Simulation summary

Pca2₁ Hf$_{0.5}$Zr$_{0.5}$O$_2$ with 6.25% Ce on the cation sites, (001) film, ε$_{xx}$ = ε$_{yy}$ = +1%, single SQS cell (Hf$_{15}$Zr$_{15}$Ce$_2$O$_{64}$)
functional: r2SCAN+rVV10
mass density: 8.057 g/cm³
effective frequency of the polar phonons: 291 cm⁻¹

AlN (wurtzite), Si content 18.8% of cation sites, compensating cation vacancies 6.25% of cation sites, relaxed lattice parameters and positions (zero stress), one Al$_{36}$Si$_9$N$_{48}$ SQS, no configurational averaging
functional: r2SCAN+rVV10
mass density: 3.243 g/cm³
effective polar phonon wavenumber perpendicular to c: 674 cm⁻¹
effective polar phonon frequency parallel to c: 594 cm⁻¹

P42/nmc tetragonal ZrO$_2$, Pb on 9.38% of cation sites, compensating O vacancies on 4.69% of O sites, relaxed lattice parameters and positions (zero stress), one Zr$_{29}$Pb$_3$O$_{61}$ SQS, no configurational averaging
functional: r2SCAN+rVV10
remark: the tetragonal cell is distorted, and is tetragonal only on average
mass density: 6.428 g/cm³
effective frequency of the polar phonons: 264 cm⁻¹

Gd,Ti-codoped t-HfO$_2$ (P42/nmc) with 6.25% Gd and 3.12% Ti on the cation sublattice and 1.56% of O sites vacant for charge compensation, relaxed lattice parameters and positions (zero stress), one Hf$_{29}$Gd$_2$TiO$_{63}$ SQS, no configurational averaging
functional: r2SCAN+rVV10
mass density: 10.231 g/cm³
effective frequency of the polar phonons: 212 cm⁻¹

solid Ta(NEt2)5, molecular crystal, space group P1, 3 formula units per primitive cell, hypothetical packing copied from the Nb analogue
functional: rev-vdW-DF2
ρ: 1.466 g/cm³

cubic cobalt monosilicide (space group P2$_1$3), randomly distributed P_Si substitutional defects, defect-to-lattice-site ratio 3.1:100, corresponding to 6% of the silicon positions
functional: DFT (PBEsol)
ρ: 6.89 g/cm³
relative volume difference from the pristine crystal with the same number of sites (uncertain by 0.5 percentage points or more): -0.3 %

P42/nmc tetragonal Hf$_{0.5}$Zr$_{0.5}$O$_2$ containing 3.12% lutetium and 3.12% tantalum on the metal sites, relaxed lattice parameters and positions (zero stress), one Hf$_{15}$Zr$_{15}$LuTaO$_{64}$ SQS, no configurational averaging
functional: r2SCAN+rVV10
mass density: 8.451 g/cm³
effective frequency of the polar phonons: 148 cm⁻¹

ZrO$_2$:Ba (Pca2₁, 6.25% cation-site substitution, 3.12% of O sites vacant for charge balance), (111) film, ε$_{xx}$ = ε$_{yy}$ = -2%, single SQS cell (Zr$_{30}$Ba$_2$O$_{62}$)
functional: r2SCAN+rVV10
mass density: 6.154 g/cm³
effective frequency of the polar phonons: 299 cm⁻¹

Pca21-phase HfO$_2$ with V on 12.5% and vacancies on 3.12% of the cation sites, the vacancies compensating the dopant charge, relaxed lattice parameters and positions (zero stress), one Hf$_{27}$V$_4$O$_{64}$ SQS, no configurational averaging
functional: r2SCAN+rVV10
mass density: 9.482 g/cm³
effective frequency of the polar phonons: 288 cm⁻¹

solid Ru(C11H16N)2, molecular crystal, space group P21212, 2 formula units per primitive cell, hypothetical packing copied from the Fe analogue
functional: rev-vdW-DF2
ρ: 1.457 g/cm³
lattice constant along the shortest cell axis: 6.610 angstrom
second-largest lattice constant: 10.523 angstrom
maximum lattice parameter, max(a, b, c): 13.948 angstrom

wurtzite Al0.75Sc0.25N with B on 8.33% of the cation sites, (0001) film at +1% biaxial strain, one quasi-random Al32Sc12B4N48 cell
functional: r2SCAN+rVV10
mass density: 3.291 g/cm³
effective polar phonon wavenumber perpendicular to c: 598 cm⁻¹
effective polar phonon frequency parallel to c: 515 cm⁻¹

ZrO$_2$:Y (Pca2₁, 12.5% cation-site substitution, 3.12% of O sites vacant for charge balance), relaxed lattice parameters and positions (zero stress), one Zr$_{28}$Y$_4$O$_{62}$ SQS, no configurational averaging
functional: r2SCAN+rVV10
remark: a more distorted form of the stress-free polar phase is lower
mass density: 5.832 g/cm³
effective frequency of the polar phonons: 287 cm⁻¹